Computed values

We ran DFT (r2SCAN) on Zn2AuTi3 in P4/mmm, #123 and found that its calculated band gap is 0.00 eV.
When C6H4N2S3 in Cc is calculated with hybrid DFT (HSE06), the calculated band gap is 3.91 eV.
We ran hybrid DFT (HSE06) on NaK6RbO in P1, #1 and found that its calculated band gap is 0.00 eV.
When Tl8Br3Cl4 in C2/m, #12 is calculated with r2SCAN+rVV10, the calculated band gap is 0.00 eV.
We ran hybrid DFT (HSE06) on NpBeSrN3 in P21/m, #11 and found that its calculated band gap is 2.43 eV.
When PbTlLiCl6 in P-31c, #163 is calculated with hybrid DFT (HSE06), the calculated band gap is 2.79 eV.
When K2YCO7P in P21/m, #11 is calculated with hybrid DFT (HSE06), the calculated band gap is 6.27 eV.
When K3AuSn4 in Pmmn is calculated with hybrid DFT (HSE06), the calculated band gap is 0.79 eV.
When Ir4Sc7La3 in C2/m, #12 is calculated with DFT (r2SCAN), the calculated band gap is 0.00 eV.
When MnCs2ICl6 in I4/mmm, #139 is calculated with hybrid DFT (HSE06), the calculated band gap is 1.51 eV.
When ZnNa2SiO4 in Pc, #7 is calculated with hybrid DFT (HSE06), the calculated band gap is 5.11 eV.
When Gd2LiCsO4 in Cmcm, #63 is calculated with hybrid DFT (HSE06), the calculated band gap is 4.91 eV.
When RhTlCs2F6 in Fm-3m, #225 is calculated with hybrid DFT (HSE06), the calculated band gap is 4.34 eV.
When Al2Mn2Ca4O11 in Fmmm, #69 is calculated with hybrid DFT (HSE06), the calculated band gap is 1.07 eV.
We ran DFT (r2SCAN) on ZnCoSc2 in Fm-3m, #225 and found that its calculated band gap is 0.00 eV.
When Mg2Na2KH7 in I4/mmm, #139 is calculated with hybrid DFT (HSE06), the calculated band gap is 4.38 eV.